Calculated properties

Compound, Symmetry, System, Method, Remark, Result
Ni6In2N, "Fm-3m, No. 225", "(111) surface, 4.3 Å thick film", r2SCAN+rVV10, -, work function φ 4.88 eV
Ti2W2Co3PtSi8, "C2/m, No. 12", -, PET-OMat-S (machine-learned potential), -, ΔH_f -0.34 eV/atom
Nb3Mo13, "Pm-3m, No. 221", "neutral Mo-site vacancy (V_Mo) (site 1 of 4), supercell size: 32 atoms", vdW-DF2, doubtful, electronic DOS in a window of about ±0.4 eV centered on the Fermi energy 0.705 states/eV per atom
BaMnGa3, "P4/mmm, No. 123", "Ge dopant on a Ga site (Ge_Ga), 1 out of 18", r2SCAN+rVV10, doubtful, total spin magnetic moment of the cell 0.000 Bohr magnetons; maximum site-projected spin moment 2.519 Bohr magnetons
Sr2Ba3CdPb2Te8, "C2/m, No. 12", -, LDA, doubtful: it includes the strain energy of another functional's geometry, alloy formation enthalpy from the P2/m parent compounds SrBa2PbTe4 and SrCd2PbTe4 45.85 meV atom⁻¹
La5YSb6, C2/m, "neutral Sb vacancy (site 1 of 2), 36-atom cell", r2SCAN+SOC, -, electronic DOS in a window of about ±0.4 eV centered on the Fermi energy 0.271 states/eV per atom
HfCoNi4, "F-43m, No. 216", "neutral Hf-site vacancy (V_Hf), supercell size: 24 atoms", LDA, -, electronic DOS in a window of about ±0.4 eV centered on the Fermi energy 1.493 states/eV per atom; spin polarisation in the vicinity of the Fermi level -51.13 %; total spin magnetic moment of the cell 11.28 Bohr magnetons; maximum site-projected spin moment 1.674 Bohr magnetons
AuAg3In, "R3m, No. 160", "(11-20) surface, 10.4 Å thick film", r2SCAN+SOC, -, theoretical band gap 0.00 eV
alpha-YC2, -, "Si dopant on a C site (Si_C), 1 out of 16", r2SCAN+rVV10, -, substitutional energy 1.93 eV
TaNbCo, "Fmmm, No. 69", "Ir dopant on a Co site (Ir_Co), 1 out of 12", LDA, -, electronic DOS in a window of about ±0.4 eV centered on the Fermi energy 0.982 states/eV per atom
Ti7Rh, Immm, "(100) surface, 7.7 Å film", LDA, -, electronic DOS in a window of about ±0.2 eV centered on the Fermi energy 1.506 states/eV per atom
V3C2, "R-3c, No. 167", "(0001) surface, 6.8 Å thick film", r²SCAN, -, surface energy 3.22 J/m²
Sc6ZnIn, "P4/mmm, No. 123", "neutral Sc-site vacancy (V_Sc) (next to 4 In and 8 Sc), 32-atom cell, μ_i = μ_i(pure element)", r2SCAN+SOC, doubtful: it includes the strain energy of another functional's geometry, formation enthalpy 1.37 eV
CdSbSe2I, "C2/m, No. 12", "(110) surface, 7.9 Å thick film", r²SCAN, -, valence band maximum below the vacuum level 6.25 eV
Sc2HfGa, -, "(110) film, about 9 Å thick (on the ordered crystal's own axes), with Pb for the outermost Ga", HSE06, -, work function φ 4.01 eV
RuPt5Pd4, P4/mmm, "(110) surface, 3.9 Å film", GGA-PBEsol, -, electronic DOS in a window of about ±0.2 eV centered on the Fermi energy 1.656 states/eV per atom